Simulation summary

formula; symmetry; case; theory; remark; isotropic ²⁷Al hyperfine coupling a [MHz]; axial ²⁷Al hyperfine coupling b (A∥ = a + 2b) [MHz]
alpha-aluminum(III) oxide; R-3c; pair made of substitutional germanium on the aluminum site and substitutional zinc on the aluminum site, charge -1, spin 1/2, about C3 symmetry, nucleus: Al with 6 O at 1.83 to 2.00 Å, 3.46 Å from the atom with the most spin, mean of 3 alike; r²SCAN on HSE06 geometries; "this charge is never the stable one; the isotropic part lacks core polarization"; 7.18; 0.57
wurtzite AlN; P63mc; Na on Al's site, charge -1, spin 1/2, about Cs symmetry, nucleus: Al with 4 N at 1.87 to 1.88 Å, 1.88 Å from the atom with the most spin, mean of 2 alike; PBEsol on HSE06 geometries; the isotropic part lacks core polarization; -20.4; 0.66